First-principles data

When Ir on Cd's site in wurtzite CdSe [P63mc] (with the pure elements as reservoirs) is calculated with r²SCAN+rVV10 with HSE06 band edges (remark: not checked against measurements), the formation energy with the Fermi level at midgap is 3.61 eV and the most stable charge state with the Fermi level at midgap is 0.00 e.
We ran DFT-r2SCAN on Cu at the coincidence interface of Mo(110) with N-terminated WC-type TaN(0001) (one solute atom per 1.05 nm², matched at 15:14 surface cells, rotated by 0.4°, TaN strained by 1.4% and -0.7%) (remark: not checked against measurements; an idealized interface, with no sites tried inside the TaN; the fracture surfaces are metastable) and found that its solute segregation energy to the free TaN fracture surface relative to a substitutional site in bulk Mo (negative if bound) is -0.65 eV.
When a Hf atom occupying an Al lattice site (HfAl) in AlSb (aluminum antimonide) [F-43m, #216] (charge state +1, free-carrier scattering neglected, defect concentration 1 × 10²⁰ cm⁻³) is calculated with r²SCAN + T-matrix and Boltzmann transport (remark: this method missed its lab check on dopants that give free carriers; the defect's scattering is probably a little low), the defect contribution to the mean phonon scattering rate at 0.5 THz is 0.25 ns⁻¹, the defect contribution to the mean phonon scattering rate at 1 THz is 9.3 ns⁻¹, the defect contribution to the mean phonon scattering rate at 1.5 THz is 160 ns⁻¹, the defect contribution to the mean phonon scattering rate at 2 THz is 81 ns⁻¹ and the defect contribution to the mean phonon scattering rate at 3 THz is 52 ns⁻¹.
When an ordered monolayer of the phosphonic acid C8H19O3P (R-PO(OH)2 → RPO3H* + ½ H2, R = octyl) on pristine Pd(111) (coverage 3.81 molecules nm⁻², 1 per surface cell) is calculated with optB88-vdW on rev-vdW-DF2 geometries (remark: this kind of calculation missed its lab check; r2SCAN+rVV10's magnetism here may be an artefact; such changes were mostly too negative; noisy by about 0.05 eV; without spin, though the layer may be magnetic), the work function difference (coated minus uncoated) is -1.16 eV.